Computed values

| formula | symmetry | theory | remark | formation enthalpy [eV/atom] |
|---|---|---|---|---|
| CuGeSb | P213, No. 198 | MACE-MPA-0 (machine-learned potential) | - | 0.13 |
| SrRhGe3 | I4mm, No. 107 | LDA | - | -0.65 |
| ordered InAs0.5Sb0.5 | P4/nmm, No. 129 | LDA | doubtful: it includes the strain energy of another functional's geometry | 0.02 |
| TiRuRhGe | F-43m, No. 216 | r2SCAN | - | -0.68 |